Calculated properties

H-covered Si<sub>0.5</sub>Ge<sub>0.5</sub>(100) surface (2×1, 1 H on each dimer atom), etch step (*Ge)(*Si)Ge(OH)2 + H2O(g) → (*Ge)Ge(OH)3 + *SiH (H2O breaking the Ge-Si back bond; once the site has reacted with 1 H2O), at the Ge (initially O 1.79/1.80 Å, Si 2.40 Å, Ge 2.44 Å) where the 2.40 Å bond breaks, 1.22 nm² cell area by r2SCAN+rVV10 (remark: one random arrangement of the alloy) -> Ge-O distance at the transition state (a bond that the reaction forms) 2.01 Å, Si-H distance at the transition state (a bond that the reaction forms) 2.19 Å, oxygen–hydrogen separation in the transition state for the bond that breaks 1.01 Å, germanium–silicon separation in the transition state for the bond that breaks 3.51 Å